DFT-r2SCAN gives an O atom (bonded to 2 In, 1 Ga and 1 Zn; 3.87 Å from the defect) at interstitial H (charge -1; as a hydroxyl; nearest metals Zn at 2.3 Å, Ga at 2.3 Å, In at 2.5 Å, Ga at 2.8 Å and In at 2.8 Å) in amorphous InGaZnO4 (cooled at 3 K/ps) (remark: not checked against measurements; a learned potential made the glass; it may ionize in a larger cell; metals trap two of the electrons, and in HSE06 such forms are almost never as stable as charge +1; without the cell's charged background, about 0.2 eV higher per unit of positive charge; with the core hole its sign may differ) an initial-state O 1s binding-energy shift (relative to its element's mean in the defect-free film) of 0.54 eV and an initial-state O 1s binding-energy shift (relative to the same atom without the defect) of -0.03 eV.